ordered Mg0.2Hg0.2Zn0.6Se in R3m / DFT-HSE06 / enthalpy of formation -0.85 eV/atom